compound & symmetry & case & method & remark & result \\
\hline
tetragonal TiAl & No. 123 & chlorine diffusing interstitially & PBEsol on rescaled r2SCAN geometries & not checked against measurements; run without spin, though r2SCAN would give the crystal moments & migration barrier for diffusion in three dimensions (without zero-point energy) 1.72 eV; migration barrier for diffusion in three dimensions (with zero-point energy from r2SCAN) 1.69 eV \\
WN & Pm-3m & He migration by the interstitial mechanism & PBEsol on rescaled r2SCAN geometries & not checked against measurements; a lower path may have been missed & migration barrier for diffusion in three dimensions (without zero-point energy) 5.22 eV; migration barrier for diffusion in three dimensions (with zero-point energy from r2SCAN) 5.19 eV \\
hexagonal WC & No. 187 & helium diffusing interstitially & r2SCAN+rVV10 on rescaled r2SCAN geometries & not checked against measurements & migration barrier for diffusion in three dimensions (without zero-point energy) 2.08 eV; migration barrier for diffusion in three dimensions (with zero-point energy from r2SCAN) 2.06 eV \\
hexagonal Ti5Si3 & No. 193 & sulfur diffusing interstitially & r²SCAN & not checked against measurements; a lower path may have been missed & migration barrier for diffusion in three dimensions (without zero-point energy) 6.28 eV; migration barrier for diffusion in three dimensions (with zero-point energy) 6.26 eV \\
TiN & Fm-3m & P migration by the interstitial mechanism, at rest P takes a site of N and pushes that atom out & r²SCAN & not checked against measurements; the small cell strains the interstitial, raising its energy; the small cell strains the saddle, raising its energy; a lower path may have been missed & migration barrier for diffusion in three dimensions (without zero-point energy) 1.82 eV; migration barrier for diffusion in three dimensions (with zero-point energy) 1.80 eV \\
orthorhombic Ni2Si & No. 62 & argon diffusing interstitially, in its equilibrium configuration Ar kicks out a host Si atom and occupies its site & RPBE on rescaled r2SCAN geometries & not checked against measurements; the whole cell distorts with the interstitial, so it may depend much on the cell's size; the small cell strains the interstitial, raising its energy; the small cell strains the saddle, raising its energy; one hop wasn't confirmed by a DFT saddle, so a barrier may be higher; a lower path may have been missed; reaching this path from the most stable site may cost more & migration barrier for diffusion in three dimensions (without zero-point energy) 0.96 eV; migration barrier for diffusion in three dimensions (with zero-point energy from r2SCAN) 0.95 eV \\
cubic AuAl2 & No. 225 & bromine diffusing interstitially & PBEsol on rescaled r2SCAN geometries & not checked against measurements; the lowest interstitial has a host atom off its site, which may take a high barrier to reach; in the undisturbed crystal it would dissolve less, bind to vacancies much more strongly and perhaps move faster; the barrier differs much at the rougher settings that chose the path; reaching this path from the most stable site may cost more & migration barrier for diffusion in three dimensions (without zero-point energy) 0.57 eV; migration barrier for diffusion in three dimensions (with zero-point energy from r2SCAN) 0.57 eV \\
hexagonal TaSi2 & No. 180 & boron diffusing interstitially & r2SCAN+rVV10 on rescaled r2SCAN geometries & not checked against measurements & migration barrier for diffusion in three dimensions (without zero-point energy) 2.20 eV; migration barrier for diffusion in three dimensions (with zero-point energy from r2SCAN) 2.18 eV \\
orthorhombic Mo2C & No. 60 & nitrogen diffusing interstitially, in its equilibrium configuration N kicks out a host C atom and occupies its site & PBEsol on rescaled r2SCAN geometries & not checked against measurements; the lowest interstitial has a host atom off its site, which may take a high barrier to reach; in the undisturbed crystal it would dissolve less, bind to vacancies more strongly and perhaps move faster; reaching this path from the most stable site may cost more & migration barrier for diffusion in three dimensions (without zero-point energy) 2.82 eV; migration barrier for diffusion in three dimensions (with zero-point energy from r2SCAN) 2.84 eV \\